DFT results

| Crystal | Symmetry | System | Theory | Remark | Result |
|---|---|---|---|---|---|
| Mo₂S₃Se | #8 | atomically thin sheet, 1 layer | r2SCAN+D3(BJ) | - | mean distance to the nearest neighbour 2.420 Å; height between the outermost atoms 3.264 Å; lattice constant a 3.204 Å; lattice constant b 5.544 Å |
| Te | - | (0001) film, about 8 Å thick, with S for the outermost Te | GGA-PBEsol | doubtful | mean distance to the nearest neighbour 2.475 Å; distance from a replaced site to the nearest atom of the rest of the film 2.475 Å |
| mitrofanovite Pt3Te4 | R-3m | (10-11) surface, 6.9 Å film | GGA-PBE | - | mean distance to the nearest neighbour 2.622 Å; distance between the film's outermost nuclei 6.042 Å; shortest distance between two atoms 2.579 Å |
| K2S | Fm-3m | (111) surface, 8.5 Å film | r²SCAN | - | mean distance to the nearest neighbour 3.204 Å; distance between the film's outermost nuclei 6.395 Å; shortest distance between two atoms 3.199 Å |